amorphous phase of In-Ga-Zn-O with 1:2:1 cation stoichiometry, O atom (bonded to 2 In and 1 Ga; 3.83 Å from the defect) at interstitial H (charge -1; as a hydroxyl; nearest metals Ga at 2.3 Å, Ga at 2.3 Å, Zn at 2.8 Å, Zn at 3.0 Å and In at 3.0 Å) | HSE06 on r2SCAN geometries (remark: such values missed their lab check; a learned potential made the glass; metals trap two of the electrons, and in HSE06 such forms are almost never as stable as charge +1; includes a lasting rearrangement of the glass) | quadrupole coupling C_Q of ¹⁷O: 3.89 MHz
amorphous In-Ga mixed oxide with a molar In-to-Ga ratio of 1:1, O atom (bonded to 3 In and 1 Ga; 3.44 Å from the defect) at interstitial H (charge -1; as a hydroxyl; nearest metals Ga at 2.4 Å, In at 2.5 Å, In at 2.6 Å, Ga at 3.1 Å and In at 3.2 Å) | LAK on r2SCAN geometries (remark: such values missed their lab check; a learned potential made the glass; metals trap two of the electrons, and in HSE06 such forms are almost never as stable as charge +1; includes a lasting rearrangement of the glass) | quadrupole coupling C_Q of ¹⁷O: -2.16 MHz
amorphous Ga-Zn mixed oxide with a molar Ga-to-Zn ratio of 1:2, O atom (bonded to 1 Ga and 2 Zn at 1.81 to 1.97 Å), defect-free, quenched sample 4 | HSE06 on r2SCAN geometries (remark: such values missed their lab check; a learned potential made the glass) | quadrupole coupling C_Q of ¹⁷O: 5.30 MHz
amorphous In-Zn mixed oxide with a molar In-to-Zn ratio of 1:1, O atom (bonded to 1 In and 2 Zn; 3.67 Å from the defect) at an O vacancy with one H 2.2 Å away (charge -1; as H on metal; the missing O was bonded to 2 In and 1 Zn; the metals nearest to the vacant site are Zn at 1.7 Å, In at 1.7 Å, In at 1.9 Å, Zn at 3.1 Å and Zn at 3.5 Å) | HSE06 on r2SCAN geometries (remark: such values missed their lab check; a learned potential made the glass; it may ionize in a larger cell; metals trap two of the electrons, and in HSE06 such forms are almost never as stable as charge +1) | quadrupole coupling C_Q of ¹⁷O: 4.20 MHz
amorphous In-Zn mixed oxide with a molar In-to-Zn ratio of 5:1, O atom (bonded to 4 In at 2.08 to 2.26 Å), defect-free, quenched sample 7 | HSE06 on r2SCAN geometries (remark: such values missed their lab check; a learned potential made the glass) | quadrupole coupling C_Q of ¹⁷O: -2.35 MHz
amorphous In-Ga-Zn oxide (In:Ga:Zn = 1:4:1), O atom (bonded to 3 Ga and 1 Zn; to 2 Ga and 1 Zn without the defect; 2.30 Å from the defect) at an O vacancy holding one H (charge -1; as H on metal; the missing O was bonded to 1 In and 2 Ga; nearest metals In at 1.8 Å, Ga at 1.8 Å, Ga at 2.4 Å, Ga at 3.2 Å and Ga at 3.3 Å) | LAK on r2SCAN geometries (remark: such values missed their lab check; a learned potential made the glass; metals trap two of the electrons, and in HSE06 such forms are almost never as stable as charge +1) | quadrupole coupling C_Q of ¹⁷O: -2.93 MHz
amorphous In-Ga mixed oxide with a molar In-to-Ga ratio of 1:5, O atom (bonded to 3 Ga; 2.50 Å from the defect) at an O vacancy with two H 3.9 and 4.1 Å away (charge 0; as two H on metals; the missing O was bonded to 3 Ga; the metals nearest to the vacant site are Ga at 2.1 Å, Ga at 2.1 Å, Ga at 2.8 Å, Ga at 2.9 Å and Ga at 2.9 Å) | LAK on r2SCAN geometries (remark: such values missed their lab check; a learned potential made the glass; includes a lasting rearrangement of the glass) | quadrupole coupling C_Q of ¹⁷O: 5.19 MHz
amorphous Ga-Zn oxide (Ga:Zn = 1:5), O atom (bonded to 4 Zn at 1.94 to 2.07 Å), defect-free, quenched sample 4 | HSE06 on r2SCAN geometries (remark: such values missed their lab check; a learned potential made the glass) | quadrupole coupling C_Q of ¹⁷O: -1.67 MHz
amorphous Ga-Zn mixed oxide with a molar Ga-to-Zn ratio of 1:1, O atom (bonded to 2 Ga and 1 Zn; to 2 Ga and 2 Zn without the defect; 2.52 Å from the defect) at interstitial H (charge -1; as H on metal; nearest metals Zn at 1.6 Å, Zn at 2.2 Å, Zn at 2.4 Å, Zn at 2.8 Å and Ga at 2.8 Å) | LAK on r2SCAN geometries (remark: such values missed their lab check; a learned potential made the glass; usually not the lowest form at this charge; includes a lasting rearrangement of the glass) | quadrupole coupling C_Q of ¹⁷O: 5.30 MHz
amorphous phase of In-Ga-Zn-O with 2:1:3 cation stoichiometry, O atom (bonded to 1 In, 1 Ga and 2 Zn at 1.98 to 2.28 Å), defect-free, quenched sample 6 | r²SCAN (remark: such values missed their lab check; a learned potential made the glass) | quadrupole coupling C_Q of ¹⁷O: 2.14 MHz | field-gradient asymmetry η: 0.44
amorphous Ga2O3, O atom (bonded to 3 Ga; 3.26 Å from the defect) at interstitial H (charge +1; as a hydroxyl; nearest metals Ga at 2.4 Å, Ga at 2.5 Å, Ga at 2.7 Å, Ga at 3.0 Å and Ga at 3.5 Å) | r²SCAN (remark: such values missed their lab check; a learned potential made the glass; includes a lasting rearrangement of the glass) | quadrupole coupling C_Q of ¹⁷O: 4.62 MHz | field-gradient asymmetry η: 0.41
amorphous In-Ga mixed oxide with a molar In-to-Ga ratio of 1:2, O atom (bonded to 1 In and 2 Ga at 1.85 to 2.23 Å), defect-free, quenched sample 7 | HSE06 on r2SCAN geometries (remark: such values missed their lab check; a learned potential made the glass) | quadrupole coupling C_Q of ¹⁷O: -5.26 MHz
amorphous Ga-Zn mixed oxide with a molar Ga-to-Zn ratio of 2:1, O atom (bonded to 2 Ga and 2 Zn; to 2 Ga and 1 Zn without the defect; 3.01 Å from the defect) at an O vacancy (charge 0; the missing O was bonded to 2 Ga and 1 Zn; nearest metals Ga at 1.6 Å, Zn at 1.8 Å, Ga at 2.3 Å, Ga at 2.5 Å and Zn at 3.4 Å) | r²SCAN (remark: such values missed their lab check; a learned potential made the glass) | quadrupole coupling C_Q of ¹⁷O: -2.58 MHz | field-gradient asymmetry η: 0.61
amorphous phase of In-Ga-Zn-O with 1:3:6 cation stoichiometry, O atom (bonded to 1 In, 1 Ga and 2 Zn; 3.04 Å from the defect) at an O vacancy holding one H (charge +1; as H on metal; the missing O was bonded to 1 Ga and 2 Zn; nearest metals Zn at 1.8 Å, Ga at 1.8 Å, Ga at 2.8 Å, Zn at 2.9 Å and Zn at 3.4 Å) | r²SCAN (remark: such values missed their lab check; a learned potential made the glass) | quadrupole coupling C_Q of ¹⁷O: 1.58 MHz | field-gradient asymmetry η: 0.40
amorphous phase of In-Ga-Zn-O with 2:3:1 cation stoichiometry, O atom (bonded to 1 In, 1 Ga and 2 Zn; 3.31 Å from the defect) at an O vacancy holding one H (charge +1; as H on metal; the missing O was bonded to 1 In, 2 Ga and 1 Zn; nearest metals Ga at 2.0 Å, Zn at 2.1 Å, In at 2.3 Å, Ga at 2.4 Å and Ga at 3.4 Å) | r²SCAN (remark: such values missed their lab check; a learned potential made the glass; includes a lasting rearrangement of the glass) | quadrupole coupling C_Q of ¹⁷O: -1.44 MHz | field-gradient asymmetry η: 0.40
non-crystalline In2O3, O atom (bonded to 4 In; 2.70 Å from the defect) at an O vacancy with one H 2.6 Å away (charge -1; as H on metal; the missing O was bonded to 4 In; the metals nearest to the vacant site are In at 1.8 Å, In at 2.1 Å, In at 2.3 Å, In at 3.0 Å and In at 3.9 Å) | HSE06 on r2SCAN geometries (remark: such values missed their lab check; a learned potential made the glass; it may ionize in a larger cell; metals trap two of the electrons, and in HSE06 such forms are almost never as stable as charge +1; the sign means little, as η is near 1) | quadrupole coupling C_Q of ¹⁷O: 2.91 MHz
amorphous In-Zn mixed oxide with a molar In-to-Zn ratio of 1:2, O atom (bonded to 1 In and 3 Zn; 3.04 Å from the defect) at an O vacancy (charge +2; the missing O was bonded to 1 In and 3 Zn; nearest metals Zn at 1.6 Å, Zn at 2.2 Å, Zn at 2.2 Å, In at 3.2 Å and In at 3.3 Å) | r²SCAN (remark: such values missed their lab check; a learned potential made the glass; includes a lasting rearrangement of the glass) | quadrupole coupling C_Q of ¹⁷O: -3.71 MHz | field-gradient asymmetry η: 0.56
amorphous In-Ga mixed oxide with a molar In-to-Ga ratio of 3:1, O atom (bonded to 3 In; 2.67 Å from the defect) at an O vacancy with one H 2.6 Å away (charge -1; as H on metal; the missing O was bonded to 3 In; the metals nearest to the vacant site are In at 1.6 Å, In at 2.2 Å, In at 2.5 Å, In at 2.8 Å and Ga at 3.0 Å) | r²SCAN (remark: such values missed their lab check; a learned potential made the glass; it may ionize in a larger cell; metals trap two of the electrons, and in HSE06 such forms are almost never as stable as charge +1) | quadrupole coupling C_Q of ¹⁷O: 4.95 MHz | field-gradient asymmetry η: 0.34
amorphous In-Ga mixed oxide with a molar In-to-Ga ratio of 2:1, O atom (bonded to 3 In and 1 Ga; 3.58 Å from the defect) at interstitial H (charge -1; as a hydroxyl; nearest metals Ga at 2.3 Å, In at 2.4 Å, In at 2.5 Å, In at 2.7 Å and In at 2.8 Å) | HSE06 on r2SCAN geometries (remark: such values missed their lab check; a learned potential made the glass; it may ionize in a larger cell; metals trap two of the electrons, and in HSE06 such forms are almost never as stable as charge +1) | quadrupole coupling C_Q of ¹⁷O: 3.06 MHz
amorphous In-Ga-Zn oxide (In:Ga:Zn = 4:1:1), O atom (bonded to 1 In and 2 Ga; to 2 In and 2 Ga without the defect; 2.81 Å from the defect) at an O vacancy (charge +2; the missing O was bonded to 3 In and 1 Ga; nearest metals Ga at 2.3 Å, In at 2.6 Å, In at 2.6 Å, In at 2.6 Å and Zn at 2.7 Å) | r²SCAN (remark: such values missed their lab check; a learned potential made the glass) | quadrupole coupling C_Q of ¹⁷O: 4.72 MHz | field-gradient asymmetry η: 0.69
amorphous Ga-Zn mixed oxide with a molar Ga-to-Zn ratio of 5:1, O atom (bonded to 3 Ga; 3.35 Å from the defect) at interstitial H (charge +1; as a hydroxyl; nearest metals Ga at 2.4 Å, Ga at 2.5 Å, Ga at 2.9 Å, Ga at 3.1 Å and Zn at 3.3 Å) | r²SCAN (remark: such values missed their lab check; a learned potential made the glass; the sign means little, as η is near 1) | quadrupole coupling C_Q of ¹⁷O: 4.24 MHz | field-gradient asymmetry η: 0.90
melt-quenched amorphous InGaZnO4 (quench rate 3 K/ps), O atom (of a hydroxyl; neighbours Ga at 1.84 Å (which has 4 O), Zn at 2.02 Å (5 O); H at 0.983 Å; 0.98 Å from the defect) at interstitial H (charge +1; as a hydroxyl; nearest metals Ga at 2.4 Å, Zn at 2.5 Å, In at 2.9 Å, Zn at 3.0 Å and Ga at 3.3 Å) | LAK on r2SCAN geometries (remark: such values missed their lab check; a learned potential made the glass) | quadrupole coupling C_Q of ¹⁷O: 7.14 MHz | field-gradient asymmetry η: 0.67
amorphous phase of In-Ga-Zn-O with 3:1:1 cation stoichiometry, O atom (bonded to 4 In; 3.64 Å from the defect) at an O vacancy (charge +2; the missing O was bonded to 2 In and 2 Zn; nearest metals In at 2.0 Å, In at 2.2 Å, Zn at 2.6 Å, Zn at 2.9 Å and Zn at 3.1 Å) | HSE06 on r2SCAN geometries (remark: such values missed their lab check; a learned potential made the glass; includes a lasting rearrangement of the glass) | quadrupole coupling C_Q of ¹⁷O: -2.94 MHz
amorphous phase of In-Ga-Zn-O with 3:2:1 cation stoichiometry, O atom (bonded to 3 In and 1 Ga; 3.82 Å from the defect) at an O vacancy holding two H (charge 0; as two H on metals; the missing O was bonded to 1 In and 2 Ga; nearest metals Ga at 2.1 Å, In at 2.1 Å, Ga at 2.4 Å, Ga at 3.2 Å and In at 3.7 Å) | HSE06 on r2SCAN geometries (remark: such values missed their lab check; a learned potential made the glass) | quadrupole coupling C_Q of ¹⁷O: 2.47 MHz